First-principles data

near-interface Si vacancy in Si$_{4}$O$_{5}$N$_{2}$/Si(001), 8.9 Å into Si from interface 2, 4-fold Si-coordinated site by DFT-HSE06 (remark: one site in one model; a nearby site is lower; a lower state of another sort isn't counted; a broken-symmetry spin state; this method missed its lab check) → 0/-1 CTL referenced to the VBM of amorphous Si$_{4}$O$_{5}$N$_{2}$ 2.90 eV, thermodynamic transition level (0/-1), energy below the conduction band minimum of amorphous Si$_{4}$O$_{5}$N$_{2}$ 3.10 eV